RPBE gives orthorhombic AlNi₃Y₄ in Pmm2 (compare: elements) a GGA-RPBE atomic volume of 22.10 A^3/atom and a ΔEf (RPBE) of -0.413 eV/atom.